DFT results

At the HSE06 hybrid DFT level, interstitial hydrogen near the interface of an Al2O3 layer on In-terminated InAs(001) (1.0 Å into the InAs from interface 2, the lower cation-terminated (001) face of InAs against Al2O3, bonded to 1 O at charge +1, bonded to 1 In at charge -1) (remark: one site in one model) shows a net spin moment (charge state +1) of 0.00 μB, a length of the H atom's shortest bond, to O (charge state +1) of 0.963 Å and an intrinsic atomic orbital (IAO) charge of the H atom (charge state +1) of 0.35 e.

According to HSE06 hybrid DFT, Si occupying one C site near the interface between (11-20)-oriented 4H-SiC and its SiO2 overlayer (on the 4H-SiC side, 3.8 Å from interface 1, site with 4 Si nearest neighbors) (remark: one site in one model) has a net spin moment (charge state +1) of 1 μB, a length of the Si atom's shortest bond, to Si (charge state +1) of 2.166 Å, an intrinsic atomic orbital (IAO) charge of the Si atom (charge state +1) of -0.12 e and a largest Hirshfeld spin of one atom, on Si (charge state +1) of 0.23 μB.

At the HSE06 hybrid DFT level, a near-interface O vacancy complexed with 2 H atoms at Al2O3/Al0.25Ga0.75N(0001) (0.8 Å from the Ga-face Al0.25Ga0.75N (0001) interface (interface 1) into the amorphous Al2O3) (remark: one site in one model; the passivant doesn't stay bonded at the defect; its depth differs with its charge) shows a net spin moment (charge state +4) of 0.00 μB.

According to HSE06 hybrid DFT, zinc interstitial near the heterointerface of an amorphous Al2O3 film on amorphous InGa3Zn2O8 (0.7 Å into the amorphous InGa3Zn2O8 from interface 2, bonded to 4 O at charge +2) (remark: one site in one model) has a net spin moment (charge state +2) of 0.00 μB, a length of the Zn atom's shortest bond, to O (charge state +2) of 1.981 Å and an intrinsic atomic orbital (IAO) charge of the Zn atom (charge state +2) of 1.53 e.